Se-substituted cubic BN (F-43m) ([Se] = 2.7×10²¹ cm⁻³, 3.12% of N sites), neutral dopants in a periodic supercell, undoped r2SCAN lattice parameters, without SOC by TASK on r2SCAN geometries (remark: the same calculation in HSE06 missed its lab check; the Fermi level is uncertain) -> Fermi level above the valence band edge 5.680 eV
cubic SrTiO3 (Pm-3m) with F on 1.23% of the O sites (6.2×10²⁰ cm⁻³), periodic array of neutral dopants, at the undoped r2SCAN lattice, no spin-orbit coupling by TASK on r2SCAN geometries (remark: the same calculation in HSE06 missed its lab check; forms that distort the whole host were lower) -> Fermi level above the valence band edge 2.896 eV, optical effective mass of the electrons 0.766 m_e, unscreened plasma energy 1.06 eV
chlorine-doped ZnSe (F-43m) with a dopant concentration of 3.4×10²⁰ atoms/cm³ (1.56% of the selenium replaced), neutral dopants in a periodic supercell, undoped r2SCAN lattice parameters, without SOC by TASK on r2SCAN geometries (remark: the same calculation in HSE06 missed its lab check) -> Fermi level above the valence band edge 3.516 eV, rise of the absorption edge 0.785 eV, optical effective mass of the electrons 0.328 m_e, unscreened plasma energy 1.20 eV
Ta-substituted beta-Ga$_{2}$O$_{3}$ (C2/m, Ga-site fraction 2.5%, dopant concentration 9.5×10²⁰ cm⁻³), ordered array of neutral impurities, 6 nearest-neighbor O, pure host's r2SCAN lattice, local symmetry C$_{s}$, spin-orbit coupling neglected by DFT-r2SCAN (remark: the same calculation in HSE06 missed its lab check) -> Fermi level above the valence band edge 4.064 eV, rise of the absorption edge 1.105 eV, optical effective mass of the electrons 0.438 m_e, unscreened plasma energy 1.73 eV
CdTe (F-43m) with Cl on 1.56% of the Te sites (2.3×10²⁰ cm⁻³), periodic array of neutral dopants, at the undoped r2SCAN+rVV10 lattice, no spin-orbit coupling by TASK on r2SCAN geometries (remark: the same calculation in HSE06 missed its lab check) -> Fermi level above the valence band edge 2.545 eV, rise of the absorption edge 0.634 eV, optical effective mass of the electrons 0.309 m_e, unscreened plasma energy 1.00 eV
heavily sulfur-doped GaAlAs$_{2}$ (P-4m2) with 6.25% arsenic-site substitution (1.4×10²¹ cm⁻³), ordered alloy, periodically repeated neutral dopants, lattice constants fixed at the undoped r2SCAN values, no SOC by HSE06 on r2SCAN geometries (remark: this method missed its lab check; the sampled k-points may miss some valleys) -> Fermi level above the valence band edge 2.285 eV, rise of the absorption edge 0.432 eV, optical effective mass of the electrons 0.373 m_e, unscreened plasma energy 2.25 eV
InAlP$_{2}$:S (space group P-4m2) with S substituting 1.56% of P, [S_P] = 3.4×10²⁰ cm⁻³, ordered alloy, periodically repeated neutral dopants, lattice constants fixed at the undoped r2SCAN values, no SOC by TASK on r2SCAN geometries (remark: the same calculation in HSE06 missed its lab check; the band is ill-defined at some k-points; the sampled k-points may miss some valleys) -> Fermi level above the valence band edge 2.586 eV, optical effective mass of the electrons 0.506 m_e, unscreened plasma energy 0.962 eV
MgZnO$_{2}$ (Pmc21) with 12.5% of the Zn sites occupied by Ce (2.6×10²¹ cm⁻³), ordered alloy, periodically repeated neutral dopants, lattice constants fixed at the undoped r2SCAN values, no SOC by LAK on r2SCAN geometries (remark: the same calculation in HSE06 missed its lab check) -> Fermi level above the valence band edge 4.438 eV, rise of the absorption edge 1.608 eV